Q: What does vdW-DF-cx give for a neutral missing selenium atom (site 3 of 7) in ordered W0.75Mo0.25S0.25Se1.75 (Pm, No. 6) (24-atom supercell, referenced to the pure elements) (remark: doubtful: it includes the strain energy of another functional's geometry)?
A: The E_form is 3.34 eV.